With Stillinger-Weber (force field), we obtain for CdZn3Se3Te [R3m] a Hill shear modulus of 30.66 GPa, a Hill Young's modulus EH of 79.51 GPa, a stiffness matrix element C11 of 106.8 GPa, a stiffness matrix element C12 of 43.37 GPa, a stiffness matrix element C13 of 42.44 GPa and a stiffness matrix element C33 of 117.0 GPa. Calculations on Hf3TiV6Mo4 [Cm, No. 8] with DFT (r2SCAN) yield an average bond length from Ti to its 14 closest atoms of 2.884 angstrom and an average bond length from Hf to its 14 closest atoms of 2.941 angstrom.